DFT results

Q: What does r²SCAN+rVV10 give for rhombohedral RbErS$_2$(0001) with a 1T-PdTe$_2$(0001) overlayer?
A: The minimum atom–atom distance between film and substrate is 3.81 angstrom and the interface dipole potential is 3.13 eV.

Q: What does r²SCAN+rVV10 give for spinel Co$_3$O$_4$(100) with a cubic CsPbCl$_3$(100) overlayer?
A: The work of separation is 0.91 J m⁻², the minimum atom–atom distance between film and substrate is 2.24 angstrom and the interface dipole potential is -0.22 eV.

Q: What does r²SCAN+rVV10 give for I41/amd Sn(100) on Pmc21 ScAlN2(100) [wurtzite (11-20)] (remark: this method failed a lab check: work of separation)?
A: The work of separation is 1.14 J m⁻².

Task: estimate the r²SCAN+rVV10 with HSE06 band edges result for the hexagonal Mo$_2$GaC(0001)/monoclinic Cu$_2$GeSe$_3$(010) interface (remark: this method failed a lab check: a barrier's change between two metals on one substrate).
Answer: electron barrier height -0.23 eV and hole barrier height 0.72 eV

Task: estimate the r²SCAN result for Al in place of Ge or Si at the interface of Si0.5Ge0.5 on Ge(001) (1.55×10¹⁴ per cm²) (remark: the alloy is an ordered stand-in).
Answer: energy change on moving the impurity from the main interface site to the Si site in the bulk of Si$_{0.5}$Ge$_{0.5}$ 0.24 eV and energy change on moving the impurity from the main interface site to the Ge site in the bulk of Si$_{0.5}$Ge$_{0.5}$ 0.24 eV

Q: What does r²SCAN+rVV10 give for cubic GeTe(100) with an orthorhombic SrHfO$_3$(010) overlayer?
A: The work of separation is 0.95 J m⁻², the minimum atom–atom distance between film and substrate is 1.95 angstrom and the interface dipole potential is -1.20 eV.

Task: estimate the HSE06 + spin-orbit coupling result for the ZnS$_{0.75}$Te$_{0.25}$/Ge interface on Ge(110).
Answer: valence band offset (ZnS$_{0.75}$Te$_{0.25}$ relative to Ge) -1.349 eV, theoretical bandgap of ZnS$_{0.75}$Te$_{0.25}$ 2.096 eV and theoretical bandgap of Ge 0.716 eV

Task: estimate the r²SCAN+rVV10 with HSE06 band edges result for I41/amd Mo2N(101) on Cm ScAl3N4(010) [wurtzite (11-20)] (remark: this method failed a lab check: a barrier's change between two metals on one substrate).
Answer: electron barrier height 2.14 eV and hole barrier height 2.90 eV

Task: estimate the r²SCAN+rVV10 result for hexagonal Sr(0001) with a rutile IrO$_2$(110) overlayer.
Answer: work of separation 3.75 J m⁻², minimum atom–atom distance between film and substrate 2.32 angstrom and work function difference (IrO$_2$ minus Sr) 3.19 eV

Q: What does HSE give for Zn in place of Ge or Si at the interface of Si0.75Ge0.25 on Si(001) (1.69×10¹⁴ per cm²) (remark: the alloy is an ordered stand-in)?
A: The segregation energy from bulk Si is -0.32 eV, the dopant energy at the interface relative to that in bulk Si$_{0.75}$Ge$_{0.25}$ is 0.04 eV and the ΔE for impurity transfer (bulk Si → bulk Si$_{0.75}$Ge$_{0.25}$) is -0.36 eV.

Q: What does r²SCAN+rVV10 give for Pd(111) on WO$_3$($\bar{1}$01) (remark: this method failed a lab check: a work of adhesion's change between two substrates)?
A: The work of separation is 0.55 J m⁻², the W$_{adh}$ (upper limit 2 × metal surface energy) is 0.55 J m⁻² and the equilibrium wetting angle θ$_{eq}$ is 135 °.

Q: What does r²SCAN+rVV10 with HSE06 band edges give for the hexagonal Nb$_2$AlC(0001)/tetragonal WO$_3$(001) interface (remark: this method failed a lab check: a barrier's change between two metals on one substrate)?
A: The electron barrier height is -0.96 eV and the hole barrier height is 2.63 eV.

Task: estimate the r²SCAN+rVV10 result for cubic YIr$_2$(110) with a cubic NbO(110) overlayer.
Answer: work of separation 3.96 J m⁻², minimum atom–atom distance between film and substrate 2.21 angstrom and work function difference (NbO minus YIr$_2$) -1.86 eV

Task: estimate the r²SCAN+rVV10 result for orthorhombic Y$_3$Ge$_4$(001) with a hexagonal PtSb(10$\bar{1}$0) overlayer.
Answer: work of separation 1.94 J m⁻², minimum atom–atom distance between film and substrate 2.48 angstrom and work function difference (PtSb minus Y$_3$Ge$_4$) 1.64 eV

Q: What does r²SCAN+rVV10 give for tetragonal BaCu$_2$O$_2$(101) with a hexagonal NbB$_2$(10$\bar{1}$1) overlayer (remark: this method failed a lab check: work of separation)?
A: The work of separation is 1.10 J m⁻².

Task: estimate the HSE06 + spin-orbit coupling result for the In$_{0.8125}$Ga$_{0.1875}$As/GaAs$_{0.3125}$Sb$_{0.6875}$ interface on InP$_{0.9375}$Sb$_{0.0625}$(001).
Answer: conduction band offset (GaAs$_{0.3125}$Sb$_{0.6875}$ relative to In$_{0.8125}$Ga$_{0.1875}$As) 0.667 eV, valence band offset (In$_{0.8125}$Ga$_{0.1875}$As relative to GaAs$_{0.3125}$Sb$_{0.6875}$) -0.454 eV, theoretical bandgap of In$_{0.8125}$Ga$_{0.1875}$As 0.416 eV and theoretical bandgap of GaAs$_{0.3125}$Sb$_{0.6875}$ 0.629 eV

Q: What does r²SCAN+rVV10 with HSE06 band edges give for Pt(111) on YAlO$_3$(100)?
A: The electron barrier height is 3.99 eV.

Q: What does r²SCAN with HSE06 band edges give for a largely disordered Ni$_3$La/ZrO$_2$ gate stack, interfacial oxygen 7 nm⁻² (remark: a learned potential made the glass; doubtful)?
A: The hole barrier height is 3.933 eV.

Task: estimate the r²SCAN+rVV10 result for the Sn(100)/ML WSi$_2$N$_4$ junction.
Answer: work per unit area to rigidly separate the interface 0.323 J m⁻², out-of-plane spacing between the 2D layer and the electrode 3.563 angstrom, WF of the contact 4.236 eV and vacuum level change (sheet-covered minus bare surface) -0.278 eV

Q: What does r²SCAN+rVV10 give for orthorhombic Sr$_2$Nb$_2$O$_7$(010) with a fcc Rh(100) overlayer?
A: The minimum atom–atom distance between film and substrate is 2.13 angstrom and the interface dipole potential is 1.41 eV.

Q: What does r²SCAN+rVV10 with HSE06 band edges give for the trigonal TiTe$_2$(0001)/tetragonal Ba$_3$SiO$_5$(112) interface (remark: this method failed a lab check: a barrier's change between two metals on one substrate)?
A: The electron barrier height is 4.40 eV and the hole barrier height is 0.54 eV.

Task: estimate the r²SCAN+rVV10 with HSE06 band edges result for the wurtzite-derived Mg$_2$PN$_3$(100)/tetragonal SnO$_2$(101) heterointerface.
Answer: valence band offset (Mg$_2$PN$_3$ relative to SnO$_2$) 1.01 eV and conduction band offset (Mg$_2$PN$_3$ relative to SnO$_2$) 3.30 eV

Task: estimate the r²SCAN+rVV10 result for monoclinic As$_2$Te$_3$(100) with a monoclinic B$_4$C(010) overlayer.
Answer: work of separation 1.19 J m⁻², minimum atom–atom distance between film and substrate 2.04 angstrom and interface dipole potential 0.13 eV

Q: What does r²SCAN+rVV10 give for monoclinic Nb$_2$O$_5$(100) with a tetragonal TiAl$_3$(112) overlayer (remark: this method failed a lab check: work of separation)?
A: The work of separation is 1.80 J m⁻².

Task: estimate the r²SCAN with HSE06 band edges result for NiP on AlN(10-10) (remark: this method failed its lab check).
Answer: electron barrier height 2.34 eV and hole barrier height 3.27 eV

Q: What does r²SCAN with hybrid band edges give for GaN with a NbTaO$_5$ overlayer (remark: a learned potential made the glass; this method failed a lab check: barrier for electrons)?
A: The conduction band offset (NbTaO$_5$ relative to GaN) is 0.725 eV.

Task: estimate the r²SCAN+rVV10 result for tetragonal InGaAs$_2$(001) [zincblende (100)] with an orthorhombic BaGeO$_3$(001) overlayer.
Answer: work of separation 0.76 J m⁻², minimum atom–atom distance between film and substrate 1.93 angstrom and interface dipole potential -1.99 eV

Task: estimate the r²SCAN+rVV10 result for Pbcn MgNb2O6(010) on R-3c Al2O3(01-12).
Answer: work of separation 2.38 J m⁻², minimum atom–atom distance between film and substrate 1.86 angstrom and interface dipole potential -0.24 eV

Q: What does r²SCAN with HSE06 band edges give for Hf on AlGaN2(10-10) (remark: this method failed its lab check)?
A: The electron barrier height is 2.09 eV and the hole barrier height is 2.09 eV.

Task: estimate the r²SCAN+rVV10 result for orthorhombic Zr$_3$AlN(001) with a hexagonal AuSn(10$\bar{1}$0) overlayer.
Answer: work of separation 2.52 J m⁻², minimum atom–atom distance between film and substrate 2.60 angstrom and work function difference (AuSn minus Zr$_3$AlN) 0.47 eV

Q: What does r²SCAN+rVV10 give for I4/mmm Ca4Sb2O(001) on Cm AlGa3N4(010) [wurtzite (11-20)]?
A: The work of separation is 0.91 J m⁻², the minimum atom–atom distance between film and substrate is 2.36 angstrom and the interface dipole potential is -0.59 eV.

Q: What does r²SCAN+rVV10 with HSE06 band edges give for the cubic LaAlO$_3$(110)/monoclinic InNbO$_4$(110) heterointerface?
A: The valence band offset (LaAlO$_3$ relative to InNbO$_4$) is -0.27 eV and the conduction band offset (LaAlO$_3$ relative to InNbO$_4$) is -0.27 eV.